Computed values

Compound	Space group	Case	Functional	Remark	Result
TiAg	P4/nmm, no. 129	lattice parameters set to TiCd values	DFT-PBEsol	-	mean distance to the nearest neighbour 2.845 Å; mean distance from the Ag site to its 12 nearest neighbours 3.003 Å
ZrTiSi2	Pmmm	-	DFT-PBE	-	density of states within about 0.2 eV of the Fermi level 0.515 states/eV per atom; mean Fermi velocity 4.508 10⁵ m/s
C54 TiSi2	Fddd	+1.2% biaxial strain in the (001) plane	MACE-MPA-0 (machine-learned potential)	-	energy relative to the unstrained cell 3.324 meV/atom; mean in-plane stress, positive in tension 3.154 GPa
NbWSi4	F222, no. 22	-	DFT-PBEsol	-	volume 13.9 Å³/atom
AuAg9InSb	Pm, no. 6	-	MACE-MPA-0 (machine-learned potential)	-	lowest optical phonon at the zone centre (negative if imaginary) 37.61 cm⁻¹
α-gallium(III) nitride	-	biaxially strained by -1.5% in the (11-20) plane	GFN1-xTB (tight binding)	-	energy relative to the unstrained cell 3.732 meV/atom; mean in-plane stress, positive in tension -3.118 GPa
HfTiN2	P-6m2, no. 187	-1% axial strain in the [1-100] direction	DFT-PBE	-	volume 10.7 Å³/atom
ScAl3O6	R3, no. 146	-	DFT-PBE	-	calculated smallest direct gap 5.309 eV
VMoN2	P3m1, no. 156	-	DFT-r2SCAN	-	density of states within about 0.2 eV of the Fermi level 0.393 states/eV per atom
Zn6SSe5	R3, no. 146	-	SevenNet-l3i5 (machine-learned potential)	-	bulk modulus 59 GPa
TaWMo2Si8	I-4m2, no. 119	biaxially strained by +3% in the (001) plane	DFT-r2SCAN	doubtful: the average over energy may be far from the value at the Fermi level itself, and can even change the other way	density of states within about 0.4 eV of the Fermi level 0.242 states/eV per atom
Pt2Cu3	R-3m	+2% biaxial strain in the (11-20) plane	PET-OMat-S (machine-learned potential)	-	energy relative to the unstrained cell 10.23 meV/atom; mean in-plane stress, positive in tension 5.862 GPa